First-principles data

Fe17Eu2C3 [R-3m, No. 166] | PBE+U | volume: 12.5 A^3/atom
HfIn2MgO6 [P-3m1, No. 164], +2.25% uniaxial strain along [11-20] | DFT-LDA | electron band mass: 0.30 mₑ
ZnCl2, sheet | SCAN | formation energy from the elements: -1.29 eV per atom
WNb3O8 [P2/m, No. 10] | DFT (PBE) (remark: doubtful: it includes the strain energy of another functional's geometry) | formation energy from the elements: -2.31 eV per atom
cubic CdRbF3 [Pm-3m, No. 221] | BLYP (remark: without LO-TO splitting) | highest Γ-point phonon frequency: 352 cm⁻¹
IrPtAu2 [P-6m2] | MACE-MPA-0 (machine-learned potential) | softest optical mode frequency at q = 0 (negative if unstable): 18.57 cm⁻¹
BiAuPdSn [P3m1] | DFT (PBEsol) | formation energy from the elements: -0.28 eV per atom
InGa3Te4 [P3m1] | SevenNet-l3i5+D3(BJ) (machine-learned potential) | volume: 31.1 A^3/atom
AlGaTi2 [Cmmm, No. 65] | DFT-LDA | density of states within about 0.2 eV of the Fermi energy: 0.841 states/eV per atom | average band velocity magnitude at EF: 3.196 10⁵ m/s
LaLuTa2O8 [C2], -1% biaxial strain in the (001) plane | DFT (PBE) | a-axis lattice constant: 7.032 Å | unit-cell edge length b: 11.10 Å | lattice parameter c: 5.121 Å | mass density: 8.641 g/cm³ | nearest-neighbor distance averaged over all atoms: 1.984 Å | minimum distance from O to its nearest neighbors: 1.871 Å
RhCoAl2 [C2/m] | PW91 (remark: not the ground state) | calculated VBM–CBM gap: 0.00 eV
InScO3 [R3c, No. 161] | LAK (remark: doubtful: it includes the strain energy of another functional's geometry) | formation energy from the elements: -2.92 eV per atom